* wurtzite GaN in #186, Cd_Ga–Mn_Ga pair, charge -1, spin 2, about Cs symmetry, nucleus: Mn with 4 N at 1.87 to 2.01 Å, part of the defect and with the most spin: r2SCAN on HSE06 geometries (remark: not checked against measurements) manganese-55 quadrupolar coupling constant -26.6 MHz